Simulation summary

Sr2Pd in Pnma, (001) surface, 19.3 Å film; PET-MAD-S 1.6 (machine-learned potential); surface energy σ: 0.47 J m⁻²
orthorhombic ordered PtGe0.5Si0.5 in Pmc2_1, no. 26, neutral platinum vacancy defect (site 1 of 4), 32-atom simulation cell; r²SCAN+SOC; electronic density of states near the Fermi level (within about 0.4 eV): 0.258 states/eV per atom
KAgReBr3Cl3 in P1; AM05; maximum site-projected spin moment: 2.268 μB
NiBiF5 in C2/c, O substituting for F (site 1 of 3), 1 in 20; PBEsol (remark: not the ground state); net μ_spin per cell: 9 μB; maximum site-projected spin moment: 1.797 μB
cubic Ra2ScSbO6 in Fm-3m, no. 225; r²SCAN-L; me*: 0.61 m0
tetragonal YZr4N4 in I4/m, no. 87, (001) facet, 4.5 Å thick layer; r²SCAN+D3(BJ)-ATM; electronic density of states near the Fermi level (within about 0.2 eV): 0.407 states/eV per atom
rhombohedral AsP in R-3m, no. 166, free-standing 2D crystal, 1 ML; vdW-DF3-opt2 (remark: doubtful); electron affinity χ: 3.96 eV
AgTaF6 in P42/mcm, Sn substituting for Ta, 1 in 4; PBEsol (remark: doubtful); net μ_spin per cell: 0.263 μB; maximum site-projected spin moment: 0.215 μB
orthorhombic TiCoNi2Al2 in Cmmm, no. 65, (010) facet, 18.6 Å thick layer; PBEsol; surface energy σ: 1.59 J m⁻²
In3Te4 in R-3m; rVV10; cell parameter a: 4.396 angstrom; c: 40.59 angstrom; vs measured: a = 4.27, c = 40.9 Å (hR7)
monoclinic ordered CdS0.75Se0.25 in C2/m, no. 12, (010) facet, 5.8 Å thick layer; LDA (remark: doubtful: it includes the strain energy of another functional's geometry); surface energy σ: 0.91 J m⁻²
orthorhombic Cs4F3Br in Pmmm, no. 47; HSE06; formation enthalpy: -2.46 eV/atom